DFT results

DFT-HSE06 gives ordered AlP₀.₈As₀.₂ (I4̄m2) a calculated band gap of 2.2 eV.
DFT-r2SCAN gives KBiSSe (R3m) (remark: doubtful) a hole mass (harmonic mean over directions) of 1.676 m_e.
DFT-PBEsol gives Ba₄S₃O (C2/m) (remark: without LO-TO splitting) a top optical phonon of 279 cm-1.
vdW-DF3-opt1 predicts that Ga₂Ag₂GeO₆ (C2/m) has a calculated band gap of 0.9 eV.
DFT-r2SCAN predicts that SrMgO2 (P3121) (remark: without LO-TO splitting) has a top optical phonon of 660 cm-1.
r²SCAN+D3(BJ)-ATM gives ordered Ga₀.₇₅Al₀.₂₅P₀.₅As₀.₅ (R3m) (+1% biaxial strain parallel to (112̄0)) an energy relative to the unstrained cell of 2.379 meV/atom and a mean in-plane stress, positive in tension of 1.768 GPa.
DFT-r2SCAN gives YScC (P2/m) (+1.6% uniaxial strain along [010]) a lowest optical phonon at the zone centre (negative if imaginary) of 122.0 cm⁻¹.
DFT-r2SCAN predicts that WNbAsP (Imm2) has an energy of formation of -0.6 eV/atom.